| Formula | System | Functional | Remark | C interstitial migration barrier along [-101] [eV] | C interstitial migration barrier along [1-21] [eV] |
|---|---|---|---|---|---|
| C diffusion along the coincidence interface of Cu(111) with two sheets of graphene | commensurate 12:13 surface cells, θ = 16.1°, ε(graphene) = -1.5%, -1.5% | rev-vdW-DF2 | the same calculation in r2SCAN missed its lab check; an idealized interface | 0.41 | 0.41 |